Calculated properties

Calculations on Al3Hf2 (space group Fdd2) with r²SCAN yield an average volume per atom of 17.9 Å^3/atom.
With r²SCAN, we obtain for CuSeCN (space group P6_3mc) a calculated VBM–CBM gap of 2.16 eV.
With PBEsol, harmonic, we obtain for HgAu3Pd4 (space group Im-3m) a minimum PBEsol ω_opt at Γ (< 0 if imaginary) of 23 cm-1, a GGA-PBEsol frequency of the top Gamma-point phonon excluding the LO shift of 188 cm-1, a min ω_ph(q) over cell-doubling q (PBEsol, < 0 if imaginary) of 11 cm-1, a PBEsol minimum phonon frequency ω_min (negative if imaginary, otherwise set to 0) of 0 cm-1, a highest phonon frequency calculated with PBEsol of 188 cm-1 and an average phonon frequency (PBEsol) of 118 cm-1.
Calculations on NaAgZr2F11 (space group P-1) with PBE yield a crystallographic density D_x of 3.62 g/cc, a formation energy ΔE_cp relative to the most competing phases of -9 meV per atom and a cohesion energy of 5.02 eV per atom.
Calculations on AlAu4 (space group P4/mcc) with r²SCAN yield a net magnetic moment μ of 0.00 μB/atom.
Calculations on Fe3Sr2O6I (space group Fmm2) with r²SCAN yield a crystallographic density D_x of 4.06 g/cc, a formation energy ΔE_cp relative to the most competing phases of 28 meV per atom and a cohesion energy of 5.10 eV per atom.
With HSE06, we obtain for FeCoCsO4 (space group R3) a heat of formation of -1.43 eV per atom.
Calculations on NiNaRb2F6 (space group I4/mmm) with r2SCAN+U (remark: the magnetic order is undecided) yield a maximum local magnetic moment of 0.90 Bohr magnetons, a magnetization of 0.08 T and a FM stabilisation energy against the most favourable competing order of 0.0 meV per magnetic atom.